| Compound | Space group | System | Method | Remark | Result |
|---|---|---|---|---|---|
| Co₃Ti₃SiGe₂ | P-6 | - | PBEsol | doubtful: it includes the strain energy of another functional's geometry | energy of mixing from TiCoGe and TiCoSi in the P-62m structure 4.195 meV/atom |
| HfSeS | P-3m1 | substitutional Br on the Se site (Br_{Se}) (site 1 of 2), substituted fraction x = 1/16 | r2SCAN+D3(BJ) | - | lattice constant a 3.686 Å; lattice constant c 24.22 Å; mean distance from the doped site to its 3 nearest neighbours 2.773 Å; change in volume per atom -0.197 % |
| BiSbSeTe₂ | C2/m | two-dimensional (2D) nanosheet, 2-layer | PBE+D3(BJ) | - | mean distance to the nearest neighbour 2.999 Å; height between the outermost atoms 17.11 Å; mean spacing of the layers 9.913 Å |
| NbWS₂Se₂ | P3m1 | substitutional Bi on the Nb site (Bi_{Nb}), substituted fraction x = 1/4 | PET-OMat-S (machine-learned potential) | doubtful: it includes the strain energy of another functional's geometry | substitution energy 4.70 eV |